MnCo2 (space group P-3m1), +2% uniaxial strain along [1-100]; DFT-PBEsol; lattice constant a 2.455 Å; lattice constant c 5.939 Å; density 9.384 g/cm³; mean distance to the nearest neighbour 2.404 Å; shortest distance from Co to its first shell of neighbours 2.404 Å; longest distance from Co to its first shell of neighbours 2.478 Å